Simulation summary

chlorinated m-HfO2(-111) (2.3 terminal Cl/nm², 6.9 bridging Cl/nm²), reaction Cl* + Hf(MeCp)2Me(OMe) → OMe* + Hf(MeCp)2MeCl (Hf(MeCp)2Me(OMe) = methoxo(methyl)bis(methylcyclopentadienyl)hafnium), supercell area 1.31 nm², p_gas = 10 Pa
functional: transition-state theory on r²SCAN+rVV10
remark: this method missed its lab check on sticking probabilities; includes the strain of a crowded layer; with estimated vibrations
lg(A/s⁻¹) for the forward reaction of the adsorbed reactant, T = 250 °C: 10.7
log10 of the rate constant from the adsorbed state in s⁻¹ at 250 °C: -8.2

pristine (100) surface of TiN, reaction [C6H6N]* + WCl5 → Cl* + [C6H6N]WCl4 at a full inhibitor layer of aniline (bound by aniline → C6H6N* + ½ H2; 4.5 per nm²), supercell area 1.78 nm², p_gas = 10 Pa
functional: transition-state theory on r²SCAN+rVV10
remark: not checked against measurements; from a constrained structure, not a true saddle; the top may be a constrained point on the way into the layer; with estimated vibrations
log10 γ (γ = reaction probability per collision) at 400 °C: -13.6

clean W(110), reaction Mo(cht)(CO)3 → C10H7MoO3* + H* (by C-H scission; Mo(cht)(CO)3 = tricarbonyl(cycloheptatriene)molybdenum) at a full inhibitor layer of 3-hexyne (bound by hexyne → C6H9* + ½ H2; 3.4 per nm²), supercell area 1.48 nm², p_gas = 10 Pa
functional: transition-state theory on r²SCAN+rVV10
remark: not checked against measurements; from a constrained structure, not a true saddle; the top may be a constrained point on the way into the layer; with estimated vibrations
Arrhenius activation energy for reaction from the adsorbed state (250 °C): 2.74 eV
log10 of the rate constant from the adsorbed state in s⁻¹ at 250 °C: -17.0
log10(k_rev/s⁻¹) at 250 °C: 8.3
log10 γ (γ = reaction probability per collision) at 250 °C: -30.0

SiOCH model surface of methylated a-SiO2 (2.8 Si-CH3/nm², 1.4 OH/nm²), bis(1-dimethylamino-2-propoxo)nickel adsorbed on a full inhibitor layer of (dimethylamino)trimethylsilane (bound by SiMe3(NMe2) + H* → SiC3H9* + C2H7N; 0.7 per nm²), supercell area 1.45 nm², p_gas = 10 Pa
functional: transition-state theory on r²SCAN+rVV10
remark: not checked against measurements; one patch of a glass that a learned potential made; the slab may have a lower form; with estimated vibrations
log10 of the equilibrium fractional coverage by the intact molecule at 250 °C, ignoring reactions: -7.3